Calculated properties

When Mg in hcp Ru at the symmetric tilt grain boundary with boundary plane (11-22) and rotation axis [1-100] (A = 0.95 nm² per solute) is calculated with r2SCAN meta-GGA (remark: this method missed its lab check), the minimum segregation energy over all sites, relative to a substitutional site in bulk Ru (negative if bound) is -0.48 eV.